| crystal | space group | system | method | remark | result |
|---|---|---|---|---|---|
| the Σ11 (332)[1-10] symmetric tilt grain boundary in rock-salt TaC | - | - | GGA-PBEsol | not checked against measurements; a lower structure may exist | work of separation of the interface 5.66 J m-2 |
| Al(Me-amd)Cl2 adsorbed on Al-terminated θ-CuAl2(001) | - | Me-amd: N,N'-dimethylacetamidinate | optB88-vdW//rev-vdW-DF2 | the same calculation in rev-vdW-DF2 missed its lab check | surface binding energy of the adsorbate, E_b (negative if bound) -2.03 eV; ΔE_f (vs. Al(s), CH4(g), NH3(g), HCl(g), H2(g)) -1.44 eV |
| amorphous InGaZnO4 | - | Zn atom (bonded to 4 O; 2.31 Å from the defect) at interstitial H (charge +1; as a hydroxyl; nearest metals Zn at 2.3 Å, Zn at 2.5 Å, In at 2.5 Å, In at 2.6 Å and In at 2.8 Å) | r²SCAN | such values missed their lab check; a learned potential made the glass | C_Q(⁶⁷Zn) 28.1 MHz; quadrupolar asymmetry 0.13 |
| elementary step RuO(C6H6)* + * → Ru(C6H6)* + O* on Ru(0001) | - | - | harmonic transition-state theory on RPBE//rev-vdW-DF2 | - | log10 of the forward rate coefficient in s⁻¹ at 200 °C 13.0; log10 of the forward rate coefficient in s⁻¹ at 300 °C 13.1; log10 of the forward rate coefficient in s⁻¹ at 400 °C 13.1; log10 of the reverse rate constant in s⁻¹ at 300 °C, per site at unit coverages 2.2 |
| SrSnO3 in its perovskite form | - | (001) film at +3% biaxial strain, space group Pnma | r2SCAN+rVV10 | not checked against measurements | O character of the VBM 0.95; oxygen character of the conduction-band-edge states 0.51; tin character of the conduction-band-edge states 0.45 |
| subsurface interstitial O under the Cu(111) surface | - | 2.0 O atoms/nm², most stable site 2.15 to 4.3 Å deep | rev-vdW-DF2 | - | largest atomic displacement in the host lattice 0.24 Å; E_strain(host) 0.79 eV |
| 5-layer stack of BN in Ab Ca Ac Ca Ac stacking | - | sites lettered from the bottom, anions in capitals | r2SCAN+rVV10 | not checked against measurements | per-interface interlayer cohesive energy 21.41 meV/Å^2; electrostatic potential of the top vacuum region relative to the bottom one -120.8 mV; out-of-plane 2D polarization (positive upward) -1.070 pC/m |
| amorphous In-Ga-Zn-O (In:Ga:Zn = 2:1:1) | - | In atom (bonded to 6 O; 3.66 Å from the defect) at interstitial H (charge +1; as a hydroxyl; nearest metals Zn at 2.4 Å, Ga at 2.5 Å, In at 2.7 Å, Zn at 2.8 Å and Ga at 3.1 Å) | LAK on r2SCAN geometries | such values missed their lab check, which had only other elements; a learned potential made the glass | ¹¹⁵In quadrupolar coupling constant C_Q 202 MHz |
| bare Mo(110) | - | C atom (bonded to 3 H and N; one of 9 alike) of intact adsorbed Ta(NMe2)5, coverage 0.89 per nm² | PBEsol ΔSCF on r2SCAN+rVV10 geometries | not checked against measurements; partly dissociated, with a bond stretched by over 18%; at best metastable, as a reacted form is lower | C 1s XPS chemical shift vs. C bonded to 3 H and N in gas-phase Ta[N(CH3)2]5 (adsorbate-free surface work function added) -0.43 eV |
| (0001) face of alpha-quartz SiO2 bearing 9.7 geminal silanols per square nanometer | - | etch step (*O)Si(OH)3 + H2O(g) + NH3(g) → *OH + NH3(g) + Si(OH)4(g) (H2O breaking the last Si-O back bond, with NH3 as the proton's relay; once the site has reacted with 1 H2O), 1.44 nm² cell | HSE06-D3(BJ)//r2SCAN+rVV10 with a CCSD(T) cluster correction | not checked against measurements | combined adsorption energy E_ads of both molecules in the pre-reaction complex (negative if favourable) -1.10 eV |
| trivalent Si center back-bonded to two Si atoms and one O atom near the Si(001)/SiO2 interface | - | 1.2 Å into the Si from interface 1, total charge 0, reaction: Si• + NH3 → Si-NH2 + H | HISS + transition-state theory with a kT/h prefactor | one path at one site in one model; the released atom ends up bonded, not free; an end point may not be fully relaxed; more than one step, with one saddle converged; not checked against measurements | log10 of the ZPE-corrected forward rate constant in s⁻¹ at 125 °C 8.0; log10 of the ZPE-corrected forward rate constant in s⁻¹ at 400 °C 10.2 |
| a-In-Zn-O (cation ratio In:Zn = 1:1) | - | O atom (neighbours Zn at 1.87 Å (which has 4 O), Zn at 1.91 Å (4 O), In at 2.00 Å (5 O)), defect-free, quenched sample 1, 1 eV broadening, energy scale calibrated to ZnO's measured peak | r2SCAN with half a core hole | not checked against measurements; a learned potential made the glass | O K-edge XANES peak height (absolute cross section, peak 1 of 3) 0.69 Mb; maximum cross-section σ_max of O K-edge absorption peak 2 of 3 0.96 Mb; photoabsorption cross-section σ at the 3rd of 3 O K-edge peaks 0.96 Mb |
| wurtzite GaN | P63mc | Si on N's site, charge 0, spin 1/2, about C1 symmetry | PBEsol on HSE06 geometries | - | combined contribution of all gallium atoms to the net spin magnetisation 0.24 electrons; combined contribution of all nitrogen atoms to the net spin magnetisation 0.41 electrons; combined contribution of all silicon atoms to the net spin magnetisation 0.36 electrons |
| thiophene adsorbed on bare CoSi2(111), ending in a Si-Co-Si trilayer | - | coverage 0.91 per nm², intact | r2SCAN+rVV10 | - | adsorption-induced deformation energy of the surface 0.30 eV; molecular deformation energy on adsorption 2.20 eV; adsorbate-surface interaction energy relative to the deformed fragments -3.96 eV; adsorption energy contribution from nonlocal vdW correlation -0.48 eV |
| Al(C2H5)3 on Al-terminated gamma-TiAl(110) | - | - | detailed balance with unit sticking on optB88-vdW//rev-vdW-DF2 | the same calculation in rev-vdW-DF2 missed its lab check on binding energies; some starts fell apart, so it may be short-lived | desorption rate constant at 200 °C, log10(k/s⁻¹) 7.4; desorption rate constant at 300 °C, log10(k/s⁻¹) 9.4; desorption rate constant at 400 °C, log10(k/s⁻¹) 10.7 |
| a shorted capacitor of polar (Pca21) Hf0.5Zr0.5O2 (001) between Si-ended CoSi2(001) electrodes | - | 8 cation planes thick, ordered alloy, fluorite-type CoSi2 strained to fit the film, abrupt single-domain model, polarization counted from cubic fluorite, with 1 O removed for each outermost cation at its top interface, polarized toward the top interface | r2SCAN+rVV10 | not checked against measurements; the electrode is strained by up to 5.1% | P_⊥ (E = 0, mid-film structure, vs. cubic fluorite) 44.8 μC/cm2; mid-film electric displacement 42.4 μC/cm2; out-of-plane strain ε_zz in the middle of the film (vs. bulk at the same in-plane lattice constants) 0.4 % |
| monoclinic HfO2 | - | C at an interstitial site (C_i), net spin 0 μB at charge +4 and 1 μB at charge +3, in a metastable form at charge +3 | HISS | one charge is never the lowest (negative U); this method missed its lab check | (4+/3+) charge transition level above the VBM 5.21 eV; (4+/3+) charge transition level below the CBM 1.36 eV |
| H_ad–Ta_Mo complex, free-standing 2H-phase MoS2 single layer | - | - | rev-vdW-DF2 | the same atoms are lower as another defect; not checked against measurements | formation energy when neutral (from bcc Ta, H2 gas and bcc Mo) -0.02 eV |
| a-Si3N4 slab terminated by NH2 (4.3 nm⁻²) and NH (4.3 nm⁻²) | - | reaction Mo(MeCp)(CO)2(NO) → Mo(MeCp)(CO)(NO)* + CO (Mo(MeCp)(CO)2(NO) = dicarbonyl(methylcyclopentadienyl)(nitrosyl)molybdenum) at a full inhibitor layer of acetic acid (bound by AcOH + NH2* → C2H3O2* + NH3; 4.3 per nm²), 1.16 nm² cell | HSE06-D3(BJ)//r2SCAN+rVV10 | not checked against measurements; an unconfirmed saddle; its edge-sharing tetrahedra may be unusually reactive; one patch of a glass that a learned potential made; the slab has a lower form | TS energy relative to separated reactants 1.94 eV; E_TS − E_IS, with the adsorbed state as initial state (IS) 2.81 eV; shift of the transition-state energy by the inhibitor, inhibited less uninhibited surface, each at its best site 1.66 eV |
| amorphous In-Ga oxide (In:Ga = 1:1) | - | Ga atom (bonded to 5 O at 1.84 to 2.10 Å), defect-free, quenched sample 2 | r2SCAN with semicore states | such values missed their lab check; a learned potential made the glass; the sign means little, as η is near 1 | ⁷¹Ga quadrupolar coupling constant C_Q -17.2 MHz |
| HBr* on Al-terminated Al3Ta(110) | - | - | detailed balance with unit sticking on rev-vdW-DF2 | this method missed its lab check on binding energies | desorption rate constant at 200 °C, log10(k/s⁻¹) 11.1; desorption rate constant at 300 °C, log10(k/s⁻¹) 11.5; desorption rate constant at 400 °C, log10(k/s⁻¹) 11.8 |
| the gas-phase reaction SiH3(hmds) → SiH2 + SiMe3(NHSiMe3) | - | hmds: bis(trimethylsilyl)amido | r2SCAN-D4//PBE0-D3(BJ) | not checked against measurements | reaction enthalpy at 298 K 295.3 kJ mol⁻¹ |
| CaTiO3 in its perovskite form | - | (001) film at -3% biaxial strain, space group Pm, pseudocubic axes a ≤ b | LDA | not checked against measurements | mean polar off-centring of titanium along the a axis 0.001 Å; average polar shift of Ti in the b direction 0.000 Å; average polar shift of Ti in the c direction 0.108 Å |
| gas-phase reaction Ge(acnac)2 → Ge(acnac) + acnac | - | acnac: 4-methylamino-3-penten-2-onato | CCSD(T)//PBE0-D3(BJ) | not checked against measurements | bond dissociation enthalpy at 298 K 305.0 kJ mol⁻¹ |
| freestanding Ga2O3 membrane with (100) faces and 6 cation layers, taken from the β polymorph (C2/m) | - | indexed on a 12.2 × 3.0 × 5.8 Å cell, 2×1 cell, with 1 NH3 taken up on each face per 35 Å² cell | one-shot HSE06 on r2SCAN+rVV10 orbitals and geometries | this method missed its lab check; sensitive to the arrangement of H; the k-mesh can miss a band edge | ionization energy from the bulk VBM averaged over both surfaces 5.54 eV |
| ZrC | Fm-3m | Cu at an interstitial site (Cu_i) | optB86b-vdW on r2SCAN geometries | not checked against measurements | solution energy of Cu relative to bulk Cu 4.99 eV |
| amorphous In-Ga-Zn-O (In:Ga:Zn = 4:2:3) | - | O atom (bonded to 2 In and 1 Ga; 1.83 Å from the defect) at interstitial H (charge +1; as a hydroxyl; nearest metals In at 2.6 Å, In at 2.6 Å, In at 2.7 Å, Ga at 2.8 Å and In at 3.0 Å) | r²SCAN | such values missed their lab check; a learned potential made the glass | ¹⁷O quadrupolar coupling constant C_Q 4.42 MHz; quadrupolar asymmetry 0.26 |
| yttrium-doped Hf0.5Zr0.5O2 in the polar Pca2_1 phase, Y on 6.25% of cation sites with compensating V_O on 1.56% of O sites | - | (001) film at +1% biaxial strain, one quasi-random Hf15Zr15Y2O63 cell | r2SCAN+rVV10 | not checked against measurements | lattice parameter a 5.315 Å; unit-cell dimension along the b axis 5.105 Å; c 5.061 Å |
| self-standing TiO2(100) film of 8 cationic layers derived from the bulk brookite structure | - | indexed on a 9.2 × 5.4 × 5.1 Å cell, bare | LDA on r2SCAN+rVV10 geometries | not checked against measurements; these methods wrongly put other TiO2 phases below rutile | excess energy over the rutile-type (P42/mnm) bulk crystal 230.9 meV per cation; total energy of the uncleaved crystal relative to that of bulk rutile (space group P42/mnm) -31.7 meV per cation |
| 4H-SiC | - | diffusion of interstitial Ar, path: the lowest for long-range travel within one plane, charge 0 | r²SCAN | not checked against measurements | migration barrier E_m 2.26 eV; migration volume ΔV_m = ∂E_m/∂P 2.5 Å^3; slope of migration energy vs. tensile biaxial strain in the (001) plane -99 meV/%; lower limit over orientations of the slope of hopping barrier versus tensile strain, uniaxial loading along [100] -50 meV/%; maximum strain derivative of the migration barrier over orientations, uniaxial stress along [100] (tensile strain positive) -20 meV/% |
| dissociation of adsorbed CH3CNCH3 into adsorbed CH3CNCH2 and H on the Al/Ir-terminated IrAl(110) surface | - | - | harmonic transition-state theory on RPBE//rev-vdW-DF2 | a stray imaginary mode, so a lower structure may lie near | log10 of the forward rate coefficient in s⁻¹ at 200 °C 1.8; log10 of the forward rate coefficient in s⁻¹ at 300 °C 3.7; log10 of the forward rate coefficient in s⁻¹ at 400 °C 5.1; log10 of the reverse rate constant in s⁻¹ at 300 °C, per site at unit coverages 8.0 |
| clean Si(001)-2×1 with rebonded SB steps | - | reaction AsH2C(CH3)3(g) → AsHC(CH3)3* + H* (dissociative adsorption) at the two atoms of the upper terrace's last dimer (bare Si and bare Si), 4.73 nm² cell | RPBE//r2SCAN+rVV10 | r2SCAN+rVV10 missed its lab check on barriers; a bare dimer is flat rather than buckled in some state; the steps were kept buckled, though a level form with spins is lower in some methods | transition state energy with respect to the isolated reactants -0.09 eV |